{"compound": "Si substituting for Ti at the (131) twin boundary in C54 TiSi2", "system": "substituting for Ti 1.0 Å from the boundary plane, one antisite atom per 0.73 nm², with a the shortest axis and c the longest", "method": "r²SCAN", "remark": "not checked against measurements", "impurity segregation energy with respect to a substitutional lattice site in bulk TiSi2 (negative if bound) [eV]": -1.22}